First-principles data

ZnCu₂SiSe₄ in I4̄2m, No. 121 was studied in r2SCAN+rVV10, where its modulus of rigidity (G) equals 31 GPa and its Young modulus equals 82 GPa.

Ni₃TbAs₂ in C2/m, No. 12 was studied in DFT (r2SCAN), where its calculated density equals 9.12 g/cm^3, its decomposition energy (negative if stable) equals 4 meV atom⁻¹ and its density of states at the Fermi energy equals 0.49 per eV per atom.